PET-OMAD-S (machine-learned potential) run on orthorhombic ordered W0.75Mo0.25Ta2 [No. 71], under 8 GPa pressure (remark: without LO-TO splitting) finished: highest phonon wavenumber at q = 0 (without LO–TO splitting) = 228 1/cm
DFT-LDA run on hexagonal In1 Mn1 [No. 191], [11-20] axis strained uniaxially by +1% finished: net spin moment = 1.54 Bohr magnetons per atom
DFT-LDA run on MgYPdCu [F-43m] finished: density of states N(E) averaged over approximately E_F ± 0.2 eV = 0.631 states/eV per atom, avg. Fermi velocity v_F = 5.851 10⁵ m/s
DFT (PBEsol) run on orthorhombic ordered In0.8Ga0.2Sb [No. 44] finished: volume = 33.3 Å³ per atom
r2SCAN meta-GGA run on tetragonal Ag1 Co2 Mn1 N1 [No. 123] finished: formation enthalpy = -0.08 eV/atom
r2SCAN+rVV10 run on tetragonal Cd3 Mn1 Se4 [No. 111], cell parameters taken from MnHg3Se4 finished: maximum local spin moment = 4.460 Bohr magnetons
DFT-LDA run on hexagonal C2 Ga1 Mo2 Ti1 [No. 194], cell parameters taken from TiMo2AlC2 finished: density of states N(E) averaged over approximately E_F ± 0.4 eV = 0.445 states/eV per atom
DFT (PBEsol) run on tetragonal Pd5 Si1 Y1 [No. 123] finished: resistivity ρ at 300 K = 6.1 micro-ohm cm